First-principles data

- Sn2CaSrO6 (No. 31), vanadium-for-Sn substitution, 1 of 8 replaced: HSE06 hybrid DFT a-axis lattice constant 7.948 angstrom, unit cell dimension b 5.663 angstrom, c-axis length 5.586 angstrom, average distance from the dopant site to its 6 nearest neighbors 1.960 angstrom, atomic volume change ΔΩ/Ω0 -1.641 %
- GaIrTiMg(110) surface (No. 216), 19.7 Å thick film: DFT (PBEsol) work function Φ 4.0 eV
- In2RbCsO2 (No. 8): DFT (PBEsol) me* 0.41 m_0
- AlCoCl6, Rh-for-Co substitution in a sheet, 1 of 4 replaced: DFT (PBEsol) CBM depth below vacuum 5.4 eV
- Au3Li2KP2 (No. 166): r2SCAN meta-GGA orientationally averaged effective hole mass (harmonic average) 0.189 m_0, highest phonon frequency at q = 0 for the cell used in the calculation 380.6 cm-1
- Au5Y4La(110) surface (No. 123), 10.0 Å thick film: HSE06 hybrid DFT calculated energy band gap 0.0 eV
- Pt2TaS2Se4 (No. 156): vdW-DF-cx average DOS within approximately ±0.4 eV of the Fermi level 0.260 states/eV per atom
- HfPtGe (Pnma), Si substituting for Ge, 1 in 8: DFT (PBEsol) substitution energy -0.7 eV
- IrV2Te6(010) surface (No. 12), 7.9 Å thick film: DFT (PBEsol) average DOS within approximately ±0.2 eV of the Fermi level 0.580 states/eV per atom, spin polarization near the Fermi level 37.09 %, largest single-site spin moment (m_max) 1.672 Bohr magnetons
- Co2Nb (No. 227), Sc-for-Nb substitution, 1 of 8 replaced: r2SCAN meta-GGA average DOS within approximately ±0.4 eV of the Fermi level 1.032 states/eV per atom, spin polarization near the Fermi level -9.73 %
- 1T-TaS2, Ru-for-Ta substitution, 25% Ru substitution: rVV10 average DOS within approximately ±0.4 eV of the Fermi level 0.305 states/eV per atom
- HfSe2 (No. 166): PET-MAD-S 1.6+D3(BJ) (machine-learned potential) B0 34 GPa
- FeSi-type RuSi (P213), Mn substituting for Si, 1 in 16: BEEF-vdW total magnetic moment per cell 3 Bohr magnetons, largest single-site spin moment (m_max) 3.018 Bohr magnetons
- SnCaBa (No. 62): HISS calculated direct band gap 0.750 eV
- Mo6SbAs (No. 200): RPA@r2SCAN ΔHf 0.0 eV atom⁻¹
- GaTi4Ge7 (No. 5), neutral Ga vacancy, vs. pure elements, 48 atoms/cell: SevenNet-0 (machine-learned potential) E_form 0.6 eV
- rhombohedral BiBaO3 (No. 148), Mg-for-Bi substitution (site 1 of 2), 12.5% Mg substitution: PBEsol+D3 calculated energy gap between occupied and unoccupied states 0.000 eV
- HgAg2SiSe3Te (No. 8): DFT-LDA average DOS within approximately ±0.2 eV of the Fermi level 0.067 states/eV per atom
- Pd5Fe(010) surface (No. 65), 11.4 Å thick film: HSE06 hybrid DFT work function Φ 4.8 eV
- BiSnAuPd (No. 156): HSE06 hybrid DFT average DOS within approximately ±0.4 eV of the Fermi level 0.373 states/eV per atom
- Ag4LaCaSi4 (No. 123), Ge-for-Si substitution (site 1 of 2), 1 of 16 replaced: SCAN+rVV10 average DOS within approximately ±0.4 eV of the Fermi level 0.264 states/eV per atom
- MoO2Cl2, N-for-O substitution (site 2 of 2) in a sheet, 12.5% N substitution: r2SCAN meta-GGA VBM depth below vacuum 8.1 eV
- Zr5In (Cmmm), (010) surface, 20.4 Å film: vdW-DF3-opt2 calculated energy band gap 0.0 eV
- ScRu2Ge2 (I4/mmm), Ga substituting for Ge, 25% Ga: DFT-LDA average DOS within approximately ±0.4 eV of the Fermi level 0.565 states/eV per atom
- GeN3Br (No. 11): DFT (PBEsol) me* 1.72 m_0
- MoWNb2 (No. 216): SevenNet-0 (machine-learned potential) B0 246 GPa
- V2Sr2O7 (No. 2), neutral O vacancy (site 1 of 7), 44-site supercell: r2SCAN+D3(BJ) (remark: doubtful) calculated largest spacing between adjacent energy levels near the Fermi level 2.604 eV
- Zn5HgTe6 (No. 146): PBEsol+D3 calculated largest spacing between adjacent energy levels near the Fermi level 1.062 eV, calculated energy gap between occupied and unoccupied states 1.062 eV
- TiHf2Se6 (No. 162): HSE06+D3 atomic volume 24 Å^3/atom
- orthorhombic BaSi2: DFT (PBEsol) calculated largest spacing between adjacent energy levels near the Fermi level 0.632 eV, calculated energy gap between occupied and unoccupied states 0.632 eV [experimental value: band gap 1.3 eV (orthorhombic BaSi2 type, 300 K, indirect)]
- NaN3(10-10) surface (No. 166), 10.5 Å thick film: DFT-LDA calculated direct band gap 2.112 eV
- CuGeO3, neutral Ge vacancy in a sheet, 30-site supercell: r2SCAN+rVV10 (remark: not the ground state) calculated largest spacing between adjacent energy levels near the Fermi level 0.448 eV, calculated energy gap between occupied and unoccupied states 0.448 eV